Within PBEsol on HSE06 geometries, interstitial vanadium (V, which isn't a vacancy) in diamond cubic Si [Fd-3m] (charge +2, spin 3/2, about Td symmetry, nucleus: Si with 4 Si at 2.35 to 2.36 Å, 6.09 Å from the atom with the most spin, mean of 24 alike) is found to have an atomic spin population (Voronoi partitioning) of 0.006 electrons.
Zinc-site bismuth in OZn (most favourable atomic arrangement for each defect charge) was studied in HSE06 (remark: not checked against measurements), where its Fermi level above E$_{V}$ at which the stable charge state changes between +3 and +2, for a hydrostatic volume change of -1.5% equals 0.015 eV, its Fermi level above E$_{V}$ at which the stable charge state changes between +3 and +2, for a hydrostatic volume change of +1.5% equals 0.169 eV, its CTL (+3/+2) referenced to the valence band edge, +2% in-plane biaxial strain on (001) equals 0.273 eV, its (+3/+2) charge transition level above the VBM at -1% strain under uniaxial stress along [100] equals 0.046 eV and its (+3/+2) charge transition level above the VBM at +1% strain under uniaxial stress along [100] equals 0.101 eV.
Al$_{2}$Ti [Cmmm] (Al-rich by 0.2 at.%, lattice parameter a smaller than b) was studied in r2SCAN + transition-state theory with r2SCAN vibrations (remark: this method missed its lab check on diffusion in compounds; uses lower magnetic states in which it wasn't relaxed; a lower path may exist), where its activation energy for net-transport (non-tracer) diffusion of Ti along the c axis at 300 °C equals 3.59 eV, its log₁₀ of the c-axis Ti diffusivity for net mass transport (not the tracer diffusivity) in cm²/s at 100 °C equals -51.5, its log₁₀ of the c-axis Ti diffusivity for net mass transport (not the tracer diffusivity) in cm²/s at 300 °C equals -34.5, its log₁₀ of the c-axis Ti diffusivity for net mass transport (not the tracer diffusivity) in cm²/s at 400 °C equals -29.9, its Arrhenius pre-exponential term for net Ti transport diffusivity along [001], not tracer diffusivity equals 0.001 cm²/s and its activation volume for net-transport (non-tracer) diffusion of Ti along the c axis equals 1.05 atomic volumes.
A Ga atom (bonded to 4 O; 2.36 Å from the defect) at an O vacancy (charge +2; the missing O was bonded to 1 In, 1 Ga and 1 Zn; nearest metals In at 2.1 Å, Zn at 2.2 Å, Ga at 2.4 Å, Zn at 2.9 Å and Zn at 3.0 Å) in amorphous form of InGaZnO$_{4}$ was studied in r2SCAN (remark: not checked against measurements; a learned potential made the glass; without the cell's charged background, about 0.2 eV higher per unit of positive charge; with the core hole its sign may differ), where its Ga 1s XPS binding energy shift (initial-state approximation) referenced to the mean of all Ga sites in the defect-free film equals 0.03 eV and its initial-state Ga 1s core-level binding energy shift relative to the same atom in the defect-free structure equals 0.23 eV.
the first-order saddle point for formation of SiCl(CH$_{2}$)(CH$_{3}$)$_{2}$ and H$_{2}$ from SiCl(CH$_{3}$)$_{3}$ and atomic H via gas-phase abstraction (doublet reaction channel) was studied in ωB97X-D3(BJ), where its abs(ν$_{imag}$) equals 1445 cm^-1, its sum of Hirshfeld charges on the atoms of the first reactant equals 0.02 e and its total spin population on the atoms of the first reactant equals 0.59.
the surface reaction CH$_{3}$CHC(O)CHC_ads → CH$_{2}$CHC(O)CHC_ads + H_ads on single-crystal Ru(0001) was studied in rev-vdW-DF2 (remark: this method missed its lab check), where its barrier height from the adsorbed reactant to the transition state equals 0.42 eV.
the gas-phase dissociation Ir(SiH3)(CO)⁺ (rearranged) → Ir(CO)⁺ + SiH3 was studied in ωB97M-V//ωB97X-D3(BJ) (remark: not checked against measurements; unsure, as CCSD(T) disagrees; includes a large, rough spin-orbit shift), where its dissociation energy at 0 K equals 3.78 eV.
the gas-phase dissociation BCpCl2⁻ → BCl2 + Cp⁻ was studied in ωB97M-V//ωB97X-D3(BJ) (remark: not checked against measurements), where its dissociation energy at 0 K equals 2.73 eV.
The reaction BH2* → BH* + H* (decomposition of an adsorbed fragment; the group's H moves to a surface C atom that is bonded to its site) at two bonded surface atoms (Si-BH2 and bare C) on 4H-SiC(11-20), otherwise H-terminated (1.07 nm² slab cell) was studied in r2SCAN+rVV10 (remark: other bonds change too; the initial surface has a lower form; the surface rearranged as it relaxed), where its zero-point energy correction to the reaction energy equals 0.02 eV.
Within r2SCAN (VASP), Ti on Ga's site at the antiphase boundary on (110) in GaSb [F-43m] (charge +1) (remark: not checked against measurements) is found to have a ΔE$_{seg}$ (site adjacent to the fault plane, nearest position, negative = segregation favored) of 0.406 eV and a segregation energy at the lowest-energy site near the fault (negative = bound) of -0.018 eV.
Within PBEsol, wz-GaN with a cation-site Lu concentration of 16.7% ((0001) film, +3% biaxial strain, one Ga$_{40}$Lu$_{8}$N$_{48}$ SQS) (remark: the same calculation in r2SCAN+rVV10 missed its lab check) is found to have an optical dielectric constant normal to the c-axis of 6.38 and an ion-clamped dielectric constant parallel to c of 6.47.
Within r2SCAN+rVV10, a freestanding HfO$_{2}$ membrane with (010) faces and 6 cation layers, derived from the monoclinic P21/c polymorph (ε$_{xx}$ = ε$_{yy}$ = -3%, clean slab) (remark: not checked against measurements) is found to have a ⟨d$_{M}$–O⟩ for surface μ_2-O of 1.96 Å, a ⟨q$_{Bader}$⟩ of surface O_2c of -1.23 e, a ⟨d$_{M}$–O⟩ for surface μ_4-O of 2.19 Å and a ⟨q$_{Bader}$⟩ of surface O_4c of -1.35 e.
The complex formed by a lattice vacancy and substitutional antimony in Ge (M$_{tot}$ = 1 μ_B at q = 0, M$_{tot}$ = 2 μ_B at q = -1) was studied in HSE06 (remark: the spin is unsure; depends on the cell's size; such values missed their lab check), where its reorganisation energy λ for q = 0, starting at the q = -1 equilibrium geometry equals 0.03 eV, its S$_{HR}$ in charge state 0, from the geometry of charge state -1 equals 5.0, its effective phonon energy ħΩ in charge state 0, along the 0/-1 configuration coordinate equals 6 meV, its reorganisation energy λ for q = -1, starting at the q = 0 equilibrium geometry equals 0.08 eV, its S$_{HR}$ in charge state -1, from the geometry of charge state 0 equals 10 and its effective phonon energy ħΩ in charge state -1, along the 0/-1 configuration coordinate equals 8 meV.
Within r2SCAN, Ga$_{2}$O$_{3}$ [C2/m] (isostructural with β-Ga2O3, a > c > b, 104° between a and c, [010] tensile strain under uniaxial stress conditions) is found to have a Ga-O bond length (most elongated bond of this type) under a tensile strain of 0% of 2.078 Å, a Ga-O bond length (most elongated bond of this type) under a tensile strain of 1% of 2.092 Å, a Ga-O bond length (most elongated bond of this type) under a tensile strain of 2.5% of 2.112 Å, a Ga-O bond length (most elongated bond of this type) under a tensile strain of 5% of 2.147 Å and a Ga-O bond length (most elongated bond of this type) under a tensile strain of 7.5% of 2.188 Å.
Within a mean-field microkinetic model on optB88-vdW//rev-vdW-DF2 (worse than guessing on published processes), thermal ALD of Ni2Si on Ni-terminated δ-Ni2Si(100) (axes b < a < c) from Ni(CH2CHCH2)Cp, then SiH3Cl (doses: 10 Pa for 2 s then 100 Pa for 10 s, with 5 s purges) (remark: this model missed its lab check; growth from the precursor alone may be false; the precursor already loosens a ligand as it lands; the model has no sink for the precursor's carbon, so any that stays limits growth; saturation is unsure, as dense layers rebuild the surface; no growth of Ni2Si, with solid SiC favoured; that may be false, as this functional puts deposition too far uphill) is found to have a net growth per cycle of nickel at a deposition temperature of 200 °C of 0.00 atoms/nm², a net growth per cycle of silicon at a deposition temperature of 200 °C of 0.00 atoms/nm², a net growth per cycle of nickel at a deposition temperature of 400 °C of 0.00 atoms/nm² and a net growth per cycle of silicon at a deposition temperature of 400 °C of 0.00 atoms/nm².
Within scalar-relativistic r2SCAN, the Li–Ne pair (neutral atoms, isolated) (lowest-energy spin-unrestricted solution found) is found to have an expectation value of S² at a separation of 2 Å of 0.75, an expectation value of S² at a separation of 2.2 Å of 0.75, an expectation value of S² at a separation of 2.4 Å of 0.75, an expectation value of S² at a separation of 2.6 Å of 0.75 and an expectation value of S² at a separation of 2.8 Å of 0.75.